Calculated properties

SnIn2Se4 [C2/m] was studied in r2SCAN+rVV10, where its C46 equals -5.7 GPa.
Co3Fe(PO4)4 [Pm] was studied in r2SCAN+U, where its C11 equals 143 GPa, its C12 equals 5.4 GPa, its C13 equals 66.7 GPa, its C22 equals 121 GPa, its C23 equals 1.5 GPa and its C33 equals 177 GPa.
C6H13Cl2NO [P-1] was studied in r2SCAN+rVV10, where its C44 equals 5.7 GPa, its C55 equals 3.8 GPa, its C66 equals 6.8 GPa, its C14 equals -1.3 GPa, its C15 equals -0.5 GPa and its C16 equals -1.4 GPa.
Within r²SCAN, ScZr2NbO [P4/mmm] is found to have a C11 of 212 GPa, a C12 of 95.5 GPa, a C13 of 107 GPa, a C33 of 195 GPa, a C44 of 86.5 GPa and a C66 of 93.1 GPa.
HfZr8 [P6/mmm] was studied in r²SCAN, where its C11 equals 177 GPa, its C12 equals 68.9 GPa, its C13 equals 46.7 GPa, its C33 equals 218 GPa and its C44 equals 43.2 GPa.
Ag2Mg10La [Fmmm] was studied in r²SCAN, where its C11 equals 86.0 GPa, its C12 equals 28.3 GPa, its C13 equals 24.7 GPa, its C22 equals 80.5 GPa, its C23 equals 33.5 GPa and its C33 equals 80.4 GPa.
Er2BaSe4 [Pnma] was studied in r2SCAN+rVV10, where its C44 equals 38.8 GPa, its C55 equals 26.8 GPa and its C66 equals 32.6 GPa.
Within r²SCAN, Ti2ZnAl3 [Cmmm] is found to have a C44 of 108 GPa, a C55 of 111 GPa and a C66 of 85.2 GPa.
Within r²SCAN, Pd3Mg9La [C2/m] is found to have a C11 of 121 GPa, a C12 of 28.4 GPa, a C13 of 37.4 GPa, a C22 of 87.3 GPa, a C23 of 52.7 GPa and a C33 of 95.0 GPa.
Within r²SCAN, Zn2OSe [I-42d] is found to have a C11 of 122 GPa, a C12 of 82.8 GPa, a C13 of 86.4 GPa, a C33 of 130 GPa, a C44 of 57.2 GPa and a C66 of 43.9 GPa.
Within r²SCAN, Sr4Ga3 [P-3] is found to have a C11 of 39.5 GPa, a C12 of 19.3 GPa, a C13 of 19.4 GPa, a C33 of 32.9 GPa, a C44 of 18.3 GPa and a C14 of -0.1 GPa.
Within r²SCAN, La2Pt4InAl3 [P-4m2] is found to have a C11 of 151 GPa, a C12 of 89.5 GPa, a C13 of 114 GPa, a C33 of 154 GPa, a C44 of 31.7 GPa and a C66 of 2.3 GPa.